trigonal Ba<sub>3</sub>SrTaNbO<sub>9</sub> (No. 156) / PBEsol / lattice constant a 5.936 Å / lattice constant c 7.611 Å / density 6.560 g/cm³ / mean distance to the nearest neighbour 2.169 Å
tetragonal calcium titanium sulfide (No. 99) / PBE / lattice constant a 4.627 Å / lattice constant c 5.626 Å / density 2.539 g/cm³ / mean distance to the nearest neighbour 2.399 Å
cubic CsO<sub>4</sub>Cl (No. 216) / PBE / lattice constant a 8.083 Å / density 2.922 g/cm³ / mean distance to the nearest neighbour 1.791 Å [observed: a = 7.97 Å (cubic KClO4 type, form stable above about 220 C); CsO4Cl (Pnma): density 3.33 g/cm³ (277 K)]
monoclinic In<sub>3</sub>BAs<sub>4</sub> (No. 6), +1.5% uniaxial strain along [010] / PBE / lattice constant a 6.788 Å / lattice constant b 4.160 Å / lattice constant c 7.171 Å / density 5.370 g/cm³ / mean distance to the nearest neighbour 2.394 Å / shortest distance from B to its first shell of neighbours 2.098 Å
rhombohedral HgCTe<sub>2</sub> (No. 160) / rev-vdW-DF2 / lattice constant a 3.644 Å / lattice constant c 25.10 Å / density 8.073 g/cm³ / mean distance to the nearest neighbour 2.413 Å
hexagonal zinc metatitanate / r2SCAN / lattice constant a 5.081 Å / lattice constant c 13.89 Å / density 5.172 g/cm³ / mean distance to the nearest neighbour 1.908 Å [observed: a = 5.079, c = 13.927 Å (ilmenite), density 5.12 g/cm³ (298 K)]
monoclinic tantalum niobium vanadium nitride (Ta<sub>3</sub>Nb<sub>2</sub>VN<sub>6</sub>) (No. 6), -3% biaxial strain in the (100) plane / PBE / lattice constant a 5.916 Å / lattice constant b 2.845 Å / lattice constant c 7.405 Å / density 11.75 g/cm³ / mean distance to the nearest neighbour 2.131 Å / shortest distance from Nb to its first shell of neighbours 2.139 Å
Pd2AgSn2 (P3m1) / PBEsol / lattice constant a 4.431 Å / lattice constant c 5.605 Å / density 9.725 g/cm³ / mean distance to the nearest neighbour 2.692 Å
orthorhombic ordered Ta<sub>0.25</sub>Nb<sub>0.75</sub>Co<sub>3</sub> (No. 25) / PBEsol / lattice constant a 4.102 Å / lattice constant b 5.107 Å / lattice constant c 8.846 Å / density 10.46 g/cm³ / mean distance to the nearest neighbour 2.456 Å / shortest distance from Ta to its first shell of neighbours 2.555 Å
hexagonal ErNi4B (P6/mmm) / PBE / lattice constant a 4.940 Å / lattice constant c 6.934 Å [observed: a = 4.961 Å (298 K)]
cubic sodium tantalum vanadium oxide (Na<sub>2</sub>TaVO<sub>6</sub>) (No. 225), at 12 GPa / PBEsol / lattice constant a 7.530 Å / density 5.817 g/cm³ / mean distance to the nearest neighbour 2.005 Å / mean distance from the V site to its 6 nearest neighbours 1.826 Å
monoclinic ordered WSe<sub>0.25</sub>Te<sub>1.75</sub> (No. 6), +1.5% biaxial strain in the (001) plane / PBE+D3(BJ) / lattice constant a 6.291 Å / lattice constant b 3.513 Å / lattice constant c 13.28 Å / density 9.666 g/cm³ / mean distance to the nearest neighbour 2.729 Å / shortest distance from Se to its first shell of neighbours 2.648 Å